First-principles data

We ran GFN1-xTB (tight binding) on ordered Sn₀.₆₂₅Si₀.₃₇₅ [P4̄m2] (+2.25% [110]/[001] shear strain) and found that its energy relative to the unstrained cell is 1.014 meV/atom and its shear stress is 0.539 GPa.
When In2Ga2PSb3 [P3m1] (-0.8% biaxial strain in the (0001) plane) is calculated with optPBE-vdW, the energy relative to the unstrained cell is 1.149 meV/atom and the mean in-plane stress, positive in tension is -0.710 GPa.